{"formula": "B19 TiPt", "sg": "Pmma", "xc": "LAK", "formation energy [eV per atom]": -0.96}
{"formula": "orthorhombic K₂O₄S", "sg": "Pnma", "xc": "revPBE", "formation energy [eV per atom]": -1.74, "expt.": "formation enthalpy -1437.8 kJ/mol (arcanite, 298 K)"}